According to PBEsol+D3(BJ), Na2HCl (space group R-3m, No. 166) has a lowest zone-centre optic mode frequency (negative when imaginary) of 150.3 cm^-1.

At the MACE-MPA-0 (machine-learned potential) level, Na3As-type Rb3As (biaxially strained by -1% in the (0001) plane) shows a lowest zone-centre optic mode frequency (negative when imaginary) of 35.73 cm^-1.

At the GGA-PBE level, wurtzite SnC (space group P63mc) shows a lowest zone-centre optic mode frequency (negative when imaginary) of 97.69 cm^-1.

At the GGA-PBEsol level, marcasite-type OsP2 (space group Pnnm, No. 58) (-1% axial strain in the [100] direction) shows a lowest zone-centre optic mode frequency (negative when imaginary) of 156.6 cm^-1.

According to MACE-MPA-0 (machine-learned potential), ordered Na0.5Li0.5Fe2O3 (space group P-3m1, No. 164) has a lowest zone-centre optic mode frequency (negative when imaginary) of 54.41 cm^-1.

At the r²SCAN level, TaNbC2 (space group P4/mmm) (-0.75% uniaxial strain along [110]) shows a lowest zone-centre optic mode frequency (negative when imaginary) of 177.1 cm^-1.

According to MACE-MPA-0+D3(BJ) (machine-learned potential), LuGaAl2O6 (space group R3, No. 146) has a lowest zone-centre optic mode frequency (negative when imaginary) of 150.1 cm^-1.

At the PET-OMat-S (machine-learned potential) level, zinc blende InP (space group F-43m, No. 216) (-0.75% axial strain in the [110] direction) shows a lowest zone-centre optic mode frequency (negative when imaginary) of 284.4 cm^-1.